{"compound": "amorphous In-Ga-Zn oxide (In:Ga:Zn = 3:2:1)", "system": "O atom (bonded to 1 In, 1 Ga and 1 Zn; 3.08 Å from the defect) at interstitial H (charge -1; as H on metal; nearest metals Zn at 1.8 Å, In at 1.9 Å, Ga at 2.6 Å, Ga at 3.0 Å and In at 3.0 Å)", "method": "r²SCAN", "remark": "not checked against measurements; a learned potential made the glass; usually not the lowest form at this charge; without the cell's charged background, about 0.2 eV higher per unit of positive charge; with the core hole its sign may differ", "initial-state O 1s core-level binding energy shift relative to the O average in the defect-free film [eV]": -0.31, "O 1s BE shift (initial state only, same atom, defective minus pristine) [eV]": -0.04}
{"compound": "fluorinated bixbyite In2O3(111), with 3.4 F per nm²", "system": "ligand transfer F* + Al(CH3)3 → CH3* + AlF(CH3)2, which hands CH3 to a top In atom (originally bonded to 3 O and 3 F; already with 2 CH3 in place of as many F; already 2.7 Å from its original site), 1.78 nm² cell", "method": "HSE06-D3(BJ)//r2SCAN+rVV10", "remark": "r2SCAN+rVV10 missed its lab check on barriers; a higher saddle may lie on the way; other bonds change too; the reagent may bind far more strongly at the surface's O", "overall activation energy with desorption included, taken as the largest climb from any state to a later one [eV]": 2.85}
{"compound": "amorphous In-Ga-Zn oxide (In:Ga:Zn = 4:1:1)", "system": "O atom (bonded to 2 In and 1 Ga; 3.68 Å from the defect) at an O vacancy holding one H (charge -1; as H on metal; the missing O was bonded to 4 In; nearest metals In at 1.9 Å, In at 1.9 Å, In at 2.2 Å, In at 2.7 Å and In at 3.9 Å)", "method": "HSE06 on r2SCAN geometries", "remark": "such values missed their lab check; a learned potential made the glass; it may ionize in a larger cell; metals trap two of the electrons, and in HSE06 such forms are almost never as stable as charge +1", "C_Q (e²qQ/h) of ¹⁷O [MHz]": 6.11}
{"compound": "Si0.5Ge0.5(100) in which the dimer Si carries OH and the dimer Ge carries H, alternating sides along the row", "system": "band of the Ge-H stretch of GeH bonded to Ge and two Si (one mode per cell) at the reacting site before the step O-H* + SiMe3(NMe2) → O-SiMe3* + HNMe2, supercell cross-section 1.2 nm²", "method": "GGA-PBEsol", "remark": "one random arrangement of the alloy", "vibrational frequency in the harmonic approximation [cm-1]": 1978}